Computed values

At the DFT (r2SCAN) level, erbium replacing magnesium (ErMg) in magnesium oxide (MgO) (#225) shows a Bader charge of the Er atom (defect charge +1) of 2.07 e.